{"formula": "hexagonal SiC (4H, P6₃mc) with 3.0×10²¹ Ga atoms/cm³ occupying 6.25% of the C positions", "case": "neutral dopants periodically arranged on hexagonal sites (4 Si neighbors, symmetry 3m), undoped lattice constants from r2SCAN, SOC omitted", "xc": "HSE06 on r2SCAN geometries", "remark": "not checked against measurements; another form is close in energy, and other methods may prefer it; the valence band edge is ill-defined", "computed mean energy of the lowest minority-spin Ga p level in the gap (above the valence band edge) [eV]": 0.31, "computed bottom of the lowest minority-spin Ga p level in the gap (above the valence band edge) [eV]": -0.080, "computed top of the lowest minority-spin Ga p level in the gap (above the valence band edge) [eV]": 0.56, "filling of the lowest minority-spin Ga p level in the gap [%]": 100, "share on Ga of the lowest minority-spin Ga p level in the gap [%]": 30}